Simulation summary

At the PBEsol on HSE06 geometries level, Cu_Si in Si (silicon) (charge 0, spin 1/2, about Cs symmetry, nucleus: Si with 4 Si at 2.36 to 2.37 Å, 3.87 Å from the atom with the most spin, mean of 2 alike) (remark: not the lowest state that a search found; not HSE06's ground state; a mean over unlike nuclei or directions; may be spin-contaminated; sensitive to the k-mesh) shows a Voronoi spin population of the atom of 0.016 electrons.